First-principles data

r2SCAN gives lanthanum iron silicide (LaFe$_{3}$Si$_{2}$) (space group P6$_{3}$/mmc, no. 194) a magnetization M of 1.0 μ_B/atom.
r2SCAN predicts that lithium actinium iridium oxide (LiAc$_{2}$IrO$_{6}$) (space group R$\bar{3}$, no. 148) has a magnetization M of 0.2 μ_B/atom.
r2SCAN+U predicts that scandium chromium oxide (Sc$_{2}$Cr$_{2}$O$_{7}$) (space group C2/m, no. 12) has a magnetization M of 0.0 μ_B/atom.
r2SCAN+U+rVV10 predicts that potassium thallium vanadium bromide (K$_{3}$Tl$_{3}$VBr$_{8}$) (space group R$\bar{3}$m, no. 166) has a magnetization M of 0.2 μ_B/atom.
r2SCAN gives the La-Ni-Al compound La$_{2}$Ni$_{3}$Al$_{5}$ (space group Ibam, no. 72) a magnetization M of 0.0 μ_B/atom.
r2SCAN+rVV10 gives C$_{7}$H$_{7}$ClCoN$_{2}$O$_{4}$ (space group C2/c, no. 15) a magnetization M of 0.1 μ_B/atom.
r2SCAN gives barium strontium rhodium oxide (Ba$_{3}$SrRhO$_{6}$) (space group R$\bar{3}$c, no. 167) a magnetization M of 0.1 μ_B/atom.
r2SCAN predicts that Mn2RuN (space group R3m) has a magnetization M of 0.0 μ_B/atom.
r2SCAN predicts that RbPdAlF6 (space group Pnma) has a magnetization M of 0.0 μ_B/atom.
r2SCAN gives Sr$_{3}$Cu$_{2}$O$_{4}$F$_{2}$ (space group I4/mmm, no. 139) a magnetization M of 0.0 μ_B/atom.
r2SCAN gives calcium cobalt silicide (CaCo$_{2}$Si) (space group R$\bar{3}$m, no. 166) a magnetization M of 0.8 μ_B/atom.
r2SCAN gives the La-Y-Co compound La$_{2}$Y$_{2}$Co (space group C2/m, no. 12) a magnetization M of 0.1 μ_B/atom.
r2SCAN+rVV10 predicts that cesium copper cadmium chloride (Cs$_{2}$CuCdCl$_{6}$) (space group I4/mmm, no. 139) has a magnetization M of 0.0 μ_B/atom.
r2SCAN gives La5Ge3Se (space group P63/mcm) a magnetization M of 0.1 μ_B/atom.
r2SCAN predicts that CeAu₂Si₂ (space group I4/mmm, No. 139) has a magnetization M of 0.0 μ_B/atom.
r2SCAN gives the Sc-Zr-Fe compound ScZr$_{3}$Fe (space group Pnma, no. 62) a magnetization M of 0.0 μ_B/atom.
r2SCAN+rVV10 predicts that barium cadmium neptunium sulfide (Ba$_{2}$CdNpS$_{5}$) (space group Cmc2$_{1}$, no. 36) has a magnetization M of 0.3 μ_B/atom.
r2SCAN+U+rVV10 predicts that sodium plutonium vanadium chloride (NaPuVCl$_{6}$) (space group P$\bar{3}$1c, no. 163) has a magnetization M of 0.3 μ_B/atom.
r2SCAN+U predicts that strontium copper zirconium oxide (SrCu$_{3}$Zr$_{4}$O$_{12}$) (space group Im$\bar{3}$, no. 204) has a magnetization M of 0.0 μ_B/atom.
r2SCAN predicts that the Ta-Fe-Zn compound TaFe$_{2}$Zn (space group Fm$\bar{3}$m, no. 225) has a magnetization M of 0.0 μ_B/atom.
r2SCAN predicts that Ce7Ni3 (space group P63mc) has a magnetization M of 0.0 μ_B/atom.
r2SCAN gives rubidium sesquioxide (space group Fdd2, no. 43) a magnetization M of 0.1 μ_B/atom.
r2SCAN gives sodium manganese sulfide (NaMn$_{2}$S$_{4}$) (space group P2/m, no. 10) a magnetization M of 0.0 μ_B/atom.
r2SCAN gives the Mn-Al compound Mn$_{5}$Al (space group Cmmm, no. 65) a magnetization M of 0.3 μ_B/atom.
r2SCAN predicts that the Nb-Mn-Ru compound Nb$_{6}$MnRu (space group I4/mmm, no. 139) has a magnetization M of 0.0 μ_B/atom.
r2SCAN+rVV10 gives silver neptunium iodide (Ag$_{3}$NpI$_{8}$) (space group R$\bar{3}$m, no. 166) a magnetization M of 0.2 μ_B/atom.
r2SCAN+U gives barium chromium plutonium oxide (Ba$_{3}$Cr$_{2}$PuO$_{9}$) (space group P$\bar{3}$m1, no. 164) a magnetization M of 0.0 μ_B/atom.
r2SCAN+rVV10 gives Ca3AgBi2 (space group Pnma) a magnetization M of 0.0 μ_B/atom.
r2SCAN gives the Mn-Ni-Zn-Ga compound MnNiZnGa (space group F$\bar{4}$3m, no. 216) a magnetization M of 1.0 μ_B/atom.
r2SCAN gives FeSbTe (space group P2/m, no. 10) a magnetization M of 0.1 μ_B/atom.
r2SCAN gives Ba2ScF8 (space group C2/m) a magnetization M of 0.1 μ_B/atom.
r2SCAN gives VMn$_{2}$CoIr$_{2}$Ga$_{2}$ (space group P$\bar{4}$m2, no. 115) a magnetization M of 0.6 μ_B/atom.